PBE0-D3(BJ) predicts that the gas-phase reaction SnCl2 + HF → SnFCl + HCl has a magnitude of the transition state's imaginary frequency of 193 cm-1, a F-H distance in the transition state (breaking bond) of 1.426 Å, a Sn-Cl distance in the transition state (breaking bond) of 2.814 Å, a Cl-H distance in the transition state (forming bond) of 1.382 Å and a Sn-F distance in the transition state (forming bond) of 2.059 Å.
r2SCAN+rVV10 gives a shorted Hf0.5Zr0.5O2-based FeCAP (Pca21 phase, (111) orientation) with Cr(111) electrodes (6 cation planes thick, ordered alloy, bcc Cr strained to fit the film, abrupt single-domain model, polarization counted from cubic fluorite, planes counted from the interface that the polarization points away from) (remark: not checked against measurements; the electrode is strained by up to 6.0%) an out-of-plane polar cation-anion offset in cation plane 1 of 0.18 Å, an out-of-plane polar cation-anion offset in cation plane 2 of 0.20 Å, an out-of-plane polar cation-anion offset in cation plane 3 of 0.19 Å, an out-of-plane polar cation-anion offset in cation plane 4 of 0.19 Å, an out-of-plane polar cation-anion offset in cation plane 5 of 0.20 Å and an out-of-plane polar cation-anion offset in cation plane 6 of 0.24 Å.
PBEsol gives Hf0.5Zr0.5O2 (polar orthorhombic Pca2₁) doped with Ba on 3.12% of the cation sublattice and charge-balanced by vacancies on 1.56% of O sites (biaxially strained (-1%) (111) film, one Zr16Hf15BaO63 special quasi-random supercell, monodomain state, direction 1 the long axis and direction 3 the polar axis, with P measured from fluorite) (remark: not checked against measurements) an elastic constant C11 of 381 GPa, an elastic constant C22 of 357 GPa, an elastic constant C33 of 353 GPa, an elastic constant C23 of 120 GPa, an elastic constant C13 of 120 GPa and an elastic constant C12 of 150 GPa.
HSE06 on r2SCAN+rVV10 geometries predicts that wurtzite Al0.67Sc0.33N doped with 8.33% B on the cation sites ((0001) film, -3% biaxial strain, Al28Sc16B4N48 SQS cell, homogeneous polarization switching via the h-BN-like structure) has a computed band gap (at the transition state) of 3.00 eV.
PBE0-D3(BJ) predicts that gaseous TaFCl4 has a Ta-F distance (centre to ligand) of 1.870 Å, a shortest Ta-Cl distance (centre to ligand) of 2.263 Å, a longest Ta-Cl distance (centre to ligand) of 2.314 Å, an intrinsic atomic orbital charge on the central Ta of 1.49 e and a Bader charge on the central Ta of 2.73 e.
ωB97M-V//ωB97X-D3(BJ) gives gaseous Mo(OEt)⁻ (quintet, anion of: ethoxomolybdenum) an electronic energy of the septet relative to the quintet of 0.30 eV.
ωB97M(2)//PBE0-D3(BJ) gives the gas-phase reaction WBr5 + NH3 → WBr4(NH2) + HBr (remark: not checked against measurements; spin-orbit coupling is treated only roughly; the barrier from the reactants' complex may be much higher) an activation enthalpy at 298 K (one step, from separated reactants) of 31.5 kJ/mol.
LAK on r2SCAN geometries predicts that P6_3mc GaN with a substitutional Te_N concentration of 6.1×10²⁰ cm⁻³ (1.39% of N sites) (neutral dopants in a periodic supercell, undoped r2SCAN lattice parameters, without SOC) (remark: the same calculation in HSE06 missed its lab check) has an optical effective mass along c (undoped host with as many electrons in rigid bands) of 0.346 m_e and an optical effective mass perpendicular to c (undoped host with as many electrons in rigid bands) of 0.388 m_e.
r2SCAN+rVV10 predicts that silicon dangling bond with two N neighbors and one O neighbor, near the interface between Si(001) and Si2N2O (3.5 Å into the amorphous Si2N2O from interface 1, total charge 0, reaction: Si-H + H2O → Si-OH + H2) (remark: one path at one site in one model; not checked against measurements) has a forward barrier of 1.64 eV, a reverse barrier of 1.74 eV and a reaction energy (final less initial state) of -0.11 eV.
r2SCAN+rVV10 predicts that a free-standing (100) slab of tetragonal (P42/nmc) Hf0.5Zr0.5O2 with 8 cation layers (Miller indices referred to a 3.6 × 3.6 × 5.2 Å cell, alternating Hf and Zr planes, 1 H2O adsorbed per 37 Å² cell on each surface) (remark: this method missed its lab check; it may have no barrier to the lower form; rough, as the bare film leaves this phase; only metastable) has an energy change from the bare film (per H2O taken up, negative if favorable) of -1.627 eV.
r2SCAN predicts that an In atom (neighbours O at 2.09, 2.17, 2.21 and 2.26 Å; nearest metal Zn at 3.01 Å; 2.01 Å from the defect) with the most spin in its sphere at an O vacancy (charge +1; the missing O was bonded to 2 In and 1 Zn; nearest metals In at 2.0 Å, Zn at 2.1 Å, In at 2.2 Å, In at 3.1 Å and In at 3.3 Å) in amorphous In-Zn oxide (In:Zn = 1:1) (remark: a learned potential made the glass; it may ionize in a larger cell; this form is never the stable one in HSE06) has a net s spin on the atom (in its PAW sphere) of 0.105 electrons, a net p spin on the atom (in its PAW sphere) of 0.081 electrons and a net d spin on the atom (in its PAW sphere) of 0.002 electrons.
RPBE//rev-vdW-DF2 predicts that SiH2Cl2 on the (321) surface of molybdenum (remark: the same calculation in rev-vdW-DF2 missed its lab check; some starts fell apart, so it may be short-lived) has an adsorption energy (negative if bound) of 0.06 eV and a formation energy (against HCl(g), SiH4(g) and H2(g)) of -1.36 eV.